Simulation summary

clean Ru(0001) vs. amorphous SiO2 with 4.1 OH/nm², initial uptake of tricarbonyl(1,3-cyclohexadiene)ruthenium after the inhibitor bis(dimethylamino)dimethylsilane (100 Pa; a layer with a one-molecule gap in each cell wherever it stays), gas-phase precursor at a pressure of 10 Pa by transition-state theory on optB88-vdW//r2SCAN+rVV10 (no better than guessing on published processes) (remark: r2SCAN+rVV10 missed its lab check on sticking probabilities; first steps on ideal surfaces, not a film's selectivity; one patch of a glass that a learned potential made; the slab has a lower form; this approach missed its lab check on selectivity; uptake on Ru(0001) may be too high; uptake on SiO2 may be too high) → log10 of the uptake rate ratio of Ru(0001) to SiO2 at 350 °C 9.5